First-principles data

At the r2SCAN+rVV10 level, a metal-ferroelectric-metal stack of (001)-oriented P4mm PbZr0.5Ti0.5O3 and Au(001) electrodes at zero bias (16 cation planes thick, ending in (Zr,Ti)O2 below and PbO above, ordered alloy, fcc Au strained to fit the film, abrupt single-domain model, polarized away from the top interface) (remark: not checked against measurements) shows a P_z(E = 0) of the mid-film structure of 69.9 μC cm⁻², a relative change in out-of-plane lattice spacing from bulk to film center at the same in-plane lattice of -1.4 % and a bulk ⟨Δz⟩ (mean out-of-plane polar cation–anion offset) of 0.42 Å.

According to r2SCAN+rVV10, (001)-oriented polar orthorhombic Hf0.5Zr0.5O2 (space group Pca2_1) between short-circuited titanium-terminated TiN(111) electrodes (8 cation planes thick, ordered alloy, rock-salt TiN strained to fit the film, abrupt single-domain model, polarization counted from cubic fluorite, with 1/2 H added for each outermost cation at its top interface, polarized toward the top interface) (remark: not checked against measurements) has a zero-field P_z of the mid-film structure (cubic fluorite reference) of 58.8 μC cm⁻², an electric flux density at the center of the film of 60.0 μC cm⁻², a relative change in out-of-plane lattice spacing from bulk to film center at the same in-plane lattice of -0.2 % and a bulk ⟨Δz⟩ (mean out-of-plane polar cation–anion offset) of 0.29 Å.

According to r2SCAN+rVV10, a shorted capacitor of wurtzite AlN (0001) between Ru(0001) electrodes (8 cation planes thick, hcp Ru strained to fit the film, abrupt single-domain model, with 2/3 N added for each outermost cation at its top interface, polarized away from the top interface) (remark: not checked against measurements) has a zero-field out-of-plane polarisation of the structure at the film centre, referenced to the layered hexagonal structure of 138.7 μC cm⁻², an electric flux density at the center of the film of 141.8 μC cm⁻², a relative change in out-of-plane lattice spacing from bulk to film center at the same in-plane lattice of 0.4 % and a bulk ⟨Δz⟩ (mean out-of-plane polar cation–anion offset) of 0.59 Å.